First-principles data

Task: estimate the DFT (r2SCAN) result for ThNiSn (space group Pnma) (remark: without scattering by electrons; metallic, and in good metals electrons carry most of the heat; the lattice part leaves out scattering by electrons, so may be too high).
Answer: BTE-calculated LTC along the a axis at room temperature using r2SCAN 1.20 W/(m·K), r2SCAN lattice thermal conductivity κL in the b direction at room temperature from the phonon Boltzmann equation 1.79 W/(m·K), lattice thermal conductivity κL in the c direction at room temperature from the phonon BTE with the r2SCAN functional 1.37 W/(m·K), r2SCAN-BTE orientationally averaged lattice thermal conductivity at room temperature in the isotopically pure limit 1.46 W/(m·K) and LTC in the direction of easiest heat flow at room temperature from the phonon Boltzmann equation at the r2SCAN level 1.79 W/(m·K)

Task: estimate the DFT (r2SCAN) result for Mn3N (space group #182).
Answer: magnetic moment 0.00 μB/atom

Task: estimate the hybrid DFT (HSE06) result for Al4BiSb3 (space group #160).
Answer: calculated minimum direct band gap 1.44 eV

Task: estimate the DFT (r2SCAN) result for MgTiB4 (space group Pmmm).
Answer: magnetic moment 0.00 μB/atom